DFT results

## cesium protactinium antimonide CsPaSb2 (R-3m)
r2SCAN results
electronic band gap at the r2SCAN level without SOC: 0.98 eV

## CuNa2PS4 (I-4)
r2SCAN results
electronic band gap at the r2SCAN level without SOC: 2.46 eV

## Ra2Ca2P2O (I4/mmm)
r2SCAN results
electronic band gap at the r2SCAN level without SOC: 0.84 eV

## Sr2Te2S5 (P-1)
r2SCAN results
electronic band gap at the r2SCAN level without SOC: 0.70 eV

## ZrCu2TeSe2 (C2/m)
r2SCAN results
electronic band gap at the r2SCAN level without SOC: 0.15 eV

## thallium indium chromium oxide TlInCr2O8 (P-3m1)
r2SCAN results
electronic band gap at the r2SCAN level without SOC: 3.04 eV

## NaSi2BO6 (C2/c)
r2SCAN results
electronic band gap at the r2SCAN level without SOC: 5.91 eV

## AlAgSiO4 (R3c)
r2SCAN results
electronic band gap at the r2SCAN level without SOC: 3.00 eV